compound	symmetry	system	method	remark	result
amorphous In-Ga-Zn oxide (In:Ga:Zn = 1:3:2)	-	Ga atom (neighbours O at 1.85, 1.88, 1.90, 2.00 and 2.25 Å; nearest metal Zn at 2.88 Å; 3.88 Å from the defect) at an O vacancy (charge +1; the missing O was bonded to 3 Ga; nearest metals Ga at 1.7 Å, Ga at 1.9 Å, Ga at 2.2 Å, Ga at 3.4 Å and Ga at 3.5 Å)	r²SCAN	a learned potential made the glass; this form is never the stable one in HSE06	l = 0 component of the spin population in the atom's PAW augmentation sphere 0.001 electrons; p-orbital spin population in the atom's PAW sphere 0.001 electrons; d-projected spin population within the atomic PAW sphere 0.000 electrons
methylated amorphous SiO2 (a model of SiOCH), with 2.8 Si-CH3 and 1.4 OH per nm²	-	pentakis(dimethylamido)tantalum adsorbed, 1.45 nm² cell	transition-state theory on ωB97M-V//r2SCAN+rVV10	not checked against measurements; one patch of a glass that a learned potential made; the slab may have a lower form	Ea(molecular desorption, 250 °C) in the Arrhenius rate law 0.88 eV; log10[k_des,mol (s⁻¹)] at 150 °C 9.2; log10[k_des,mol (s⁻¹)] at 250 °C 11.2; log10[k_des,mol (s⁻¹)] at 350 °C 12.5
Si	Fd-3m, no. 227	Zn_i at the 90° Shockley partial, Burgers vector 1/6⟨112⟩, line along ⟨110⟩, glide plane (111), core structure: glide set, with the double-period reconstruction, one defect per 15.4 Å of line	r²SCAN	this method missed its lab check	defect–dislocation binding energy at midgap EF, q = 0 at the core and q = +1 in the bulk, positive for attraction 1.07 eV; defect–dislocation interaction energy at defect charge q = +1, with attraction counted as positive 0.75 eV; defect–dislocation interaction energy at defect charge q = 0, with attraction counted as positive 1.08 eV
beta-Si3N4	-	Al_Si-O_i complex, charge 0, spin 1/2, about C1 symmetry, nucleus: Si with 4 N at 1.71 to 1.81 Å, 2.67 Å from the atom with the most spin	PBEsol on HSE06 geometries	-	spin density integrated over the atom's Voronoi cell 0.010 electrons
ring-opening reaction of cyclo[C(C)CCCHCHCH]* to adsorbed CCCHCHCHCC over Ru(10-15)	-	-	optB88-vdW//rev-vdW-DF2	not checked against measurements	energy of reaction with all species adsorbed separately -0.01 eV
TaPtTe5	Cmcm, no. 63	r2SCAN structure, axes a < b < c	r2SCAN + SOC	without dispersion, so weakly bound layers or chains may lie too far apart	Sharvin conductance per unit area through the (001) plane 0.170 ×10¹⁵ S/m²; Sharvin conductance per unit area through the (100) plane 0.237 ×10¹⁵ S/m²; Sharvin conductance per unit area through the (010) plane 0.0383 ×10¹⁵ S/m²; Sharvin conductance per unit area through the (110) plane 0.230 ×10¹⁵ S/m²; Sharvin conductance per unit area through the (101) plane 0.235 ×10¹⁵ S/m²; Sharvin conductance per unit area through the (011) plane 0.118 ×10¹⁵ S/m²
bare RuAl(110)	-	surface Ru atom (bonded to 6 Al and 4 Ru, and to F of the adsorbate; 0.1 Å above the adsorbate-free surface's top heavy atom; one of 3 alike) beside reacted WF6 (split into F4W (on Al and Ru) and 2 × F (on Al and Ru)), coverage 1.00 per nm²	RPBE ΔSCF on r2SCAN+rVV10 geometries	its lab check passed, but had no case like this; other products may be lower	EB(Ru 3d5/2) − EB(substrate Ru 3d5/2) -0.05 eV
Ca5Pd2	C2/c	r2SCAN structure, axes b < c < a	r²SCAN	-	ratio λ/⟨σ⟩ of mean free path to direction-averaged conductivity (constant λ) 26.6 ×10⁻¹⁶ Ω m²
oxygen vacancy near the a-SiO2/a-InGaZnO4 interface	-	3.1 Å into the amorphous InGaZnO4 from interface 2, total charge +2, reaction: H in the O vacancy + H on a nearby anion → the vacancy + H2	HISS + transition-state theory with a kT/h prefactor	one path at one site in one model; the H2 is bound to the site; the reactants have a lower arrangement; not checked against measurements	decadic logarithm of the forward rate constant in 1/s, corrected for zero-point energy, at 125 °C -1.0; decadic logarithm of the forward rate constant in 1/s, corrected for zero-point energy, at 400 °C 4.9
CoSi2	Fm-3m, no. 225	fluorite-type structure, in tension along [110], other stresses relaxed	r²SCAN	-	lateral strain in the [001] direction at 1% elongation -0.6 %; lateral strain in the [001] direction at 2.5% elongation -1.3 %; lateral strain in the [001] direction at 5% elongation -2.4 %; lateral strain in the [001] direction at 7.5% elongation -3.2 %; lateral strain in the [001] direction at 10% elongation -3.9 %; lateral strain in the [001] direction at 12.5% elongation -4.5 %
antiparallel bilayer of MoSi2N4 in AbBcBbA AcCbCcA stacking	-	sites lettered from the bottom, anions in capitals	r2SCAN+rVV10	not checked against measurements	energy relative to AbBcBbA BaAcAaB stacking 80.20 meV per unit cell; van der Waals gap (distance between facing atomic planes) 3.460 Å
4H-SiC	P63mc	Cl on C's site next to N on C's site, 4H polytype, charge +2, on the C site with 4 Si at 1.88 to 1.90 Å, atom: Cl with 4 Si at 2.21 to 2.67 Å and 1 N at 2.74 Å, part of the defect	PBEsol ΔSCF on r2SCAN geometries	such values missed their lab check, which had only other elements	Cl 2p BE shift referenced to the chlorine-on-carbon defect with charge +3 -0.71 eV
bare W(110)	-	ordered monolayer of the thiol C6H5F9S (R-SH → RS* + ½ H2, R = 1H,1H,2H,2H-perfluorohexyl), 2.36 molecules per nm², 1 per cell	rev-vdW-DF2	-	N_gauche in the tails 0 per cell; average number of bonds anchoring the adsorbate to the surface 3 per molecule; mean d(S_mol–W_surf) 2.43 Å
PH3(ads) → PH2(ads) + H(ads) on Al-terminated θ-phase CuAl2(001)	-	-	r2SCAN+rVV10//rev-vdW-DF2	the same calculation in rev-vdW-DF2 missed its lab check	transition-state energy relative to the adsorbed reactant 0.68 eV; ETS relative to the gas-phase reactant 0.10 eV
an isolated pair of neutral Mn and Ta atoms	-	lowest electronic state found, relative to the separate atoms	scalar-relativistic MP2	not checked against measurements	interatomic potential at 0.4 Å 4513.6 eV; interatomic potential at 0.45 Å 3130.1 eV; interatomic potential at 0.5 Å 2230.3 eV; interatomic potential at 0.6 Å 1197.7 eV; interatomic potential at 0.7 Å 655.3 eV; interatomic potential at 0.8 Å 359.4 eV
the aqueous cleavage of the Ge-Si bond of Ge(SiH3)(OH)2-SiH3 (a cluster model of SiGe) by water (helped by ethylenediamine)	-	3 further explicit waters, etchant at 1 mol/L, associative path	r2SCAN-D4/SMD//B3LYP-D4	this method missed its lab check; ωB97M-V's barriers for Ge and SiGe are far above those from measured etch rates	effective activation Gibbs energy at 25 °C (maximum rise above the lowest preceding minimum, reactants included) 90.9 kJ mol⁻¹; log10 of the per-bond transition state theory rate in s⁻¹ at 25 °C in 1 M etchant -3.1
In(CH3)3 adsorbed on the clean AlN(10-10) surface	-	coverage 1.08 per nm², intact	ωB97M-V//r2SCAN+rVV10	not checked against measurements; partly dissociated, with a bond stretched by over 18%; at best metastable, as a reacted form is lower in r2SCAN+rVV10	energy of adsorption, negative when adsorption is favorable -2.53 eV
rutile MgF2	-	point defect Si_i	r²SCAN	the guest may have taken a host atom's site	Si–F nearest-neighbour bond length for charge +2 1.69 Å
gaseous GaCl3(CO)	-	name: carbonyltrichlorogallium	ωB97X-D3(BJ)	-	distance from the gallium centre to a ligand chlorine atom 2.129 Å; d(Ga–C) 2.335 Å; minimum C-Ga-Cl angle 96 deg; largest carbon–gallium–chlorine bond angle 97 deg; angle between two Ga–Cl bonds 119 deg
BPSG with an atomic ratio B:P:Si = 3:2:14 (modeled as Si28B6P4O75)	-	reaction B-O + HCl → B-Cl + H-O of one molecule with one B-O bond, at one 1.38 Å bond picked as typical, with the attacked B bonded to 3 O, and the leaving O to 1 B and 1 P at an angle of 142° to the bond, at the transition state	r2SCAN+rVV10	the glass is a bond-switching model	partial charge of the attacked boron from Bader analysis 2.38 e; q_Bader(leaving O) -1.51 e; net atomic charge of the molecule's Cl from Bader analysis -0.64 e; Bader charge on the transferred H atom 0.62 e
amorphous multicomponent oxide with In, Ga and Zn cations in a mole ratio of 1:1:4	-	O atom (neighbours Ga at 1.82 Å (which has 4 O), Zn at 1.95 Å (4 O), In at 2.16 Å (5 O)), defect-free, quenched sample 3, 1 eV broadening, energy scale calibrated to ZnO's measured peak	r2SCAN with half a core hole	such values missed their lab check; a learned potential made the glass	E_onset (O K-edge, σ = 0.25 Mb) 531.84 eV; O K-edge absorption centroid position in the 528–548 eV window 538.78 eV; position of the 1st of 3 absorption peaks at the O K edge 536.2 eV; position of the 2nd of 3 oxygen K-edge absorption peaks 542.4 eV; energy position of peak 3 of 3 in the O K-edge absorption spectrum 545.5 eV
gas-phase reaction TeH(OH) → Te + H2O	-	-	PBE0-D3(BJ)	not checked against measurements; spin-orbit coupling is treated only roughly	enthalpy of reaction at 298 K 36.0 kJ mol⁻¹; ΔrS(298 K, 1 bar) 99 J/(mol K)
gaseous Rh(NH2)2	-	name: diamidorhodium	ωB97M-V//ωB97X-D3(BJ)	a ground state's spin is unsure	ΔE_relax (anion, neutral geometry → anion geometry) -0.04 eV
substitutional nitrogen impurity (N_O) in amorphous In-Ga-Zn-O of composition In:Ga:Zn = 2:2:1	-	at an O site originally bonded to In at 2.05 Å, In at 2.07 Å, In at 2.14 Å, Fermi level at the conduction band minimum, against ½N2 and ½O2	r²SCAN	a learned potential made the glass; not checked against measurements, and a related check on crystals missed; one site in one model	formation energy in charge state +1 5.22 eV; formation energy in charge state -1 4.09 eV